Computed values

ordered GeSe₀.₂₅S₀.₇₅ in P-1, triclinic by DD-r2SCANH with spin-orbit coupling => calculated band gap 1.66 eV
alpha-boron suboxide by HSE06 => calculated band gap 2.80 eV
Cu2GeTe2Se in Imm2 by r2SCAN => calculated band gap 0.00 eV
beta-sodium aluminate by an optimally tuned hybrid => calculated band gap 7.76 eV
Cl₂GeLa₂ in R-3m, rhombohedral by HSE06 => calculated band gap 0.70 eV
orthorhombic bismuth metasilicate in Cmc2₁, orthorhombic by HSE06 => calculated band gap 4.02 eV
CuSi₂Sm₃ in Pnma, orthorhombic by r2SCAN (remark: 4f levels left out) => calculated band gap 0.00 eV
NbO₄Ti in I4₁md, tetragonal by r2SCAN+U => calculated band gap 0.71 eV
Ga₁₂Mo in Im-3m, cubic by r2SCAN => calculated band gap 0.00 eV
MoN₂Zn in P6₃/mmc, hexagonal by r2SCAN => calculated band gap 0.48 eV
O₆PrSbSr₂ in P2₁/c, monoclinic by HSE06 (remark: 4f levels left out) => calculated band gap 5.47 eV
F₆VZr in Fm-3m, cubic by HSE06 => calculated band gap 3.20 eV
Cd₂MgO₃ in P-3m1, trigonal by HSE06 => calculated band gap 2.09 eV
NaInS2 in I-42d by r2SCAN+rVV10 => calculated band gap 2.45 eV; vs observed: NaInS2 (R-3m): band gap = 2.3 eV
scandium(III) sulfide in Fddd, orthorhombic by HSE06 => calculated band gap 1.92 eV; vs observed: band gap = 2.78 eV
calcium squarate in I4₁/amd, tetragonal by HSE06 => calculated band gap 5.43 eV